First-principles data

Calculations on a free-standing (001) film of 6 cation layers cut from monoclinic (P21/c) Hf0.5Zr0.5O2 (Hf and Zr in alternate planes, 2×1 cell, bare, doped with 1 Mg for Hf and 1 O vacancy per 53 Å² cell, dopants in the middle layers) with PBEsol on r2SCAN+rVV10 geometries (remark: not checked against measurements) yield a Mg dopant solution energy vs. rock-salt MgO taken in and monoclinic HfO2 expelled of 1.309 eV per Mg.